formula; case; theory; remark; enthalpy change on sublimation at 298 K [kJ/mol]
sublimation 1/2 Au2(C10H17N2)2(s) → AuC10H17N2(g) (C10H17N2 has SMILES CC1(C)CC2CC(C)(C)[N-]C2=N1); molecular solid, SG Pbca, 4 f.u./cell; r2SCAN+rVV10//rev-vdW-DF2; the same calculation in rev-vdW-DF2 missed its lab check on differences between like compounds; 363.1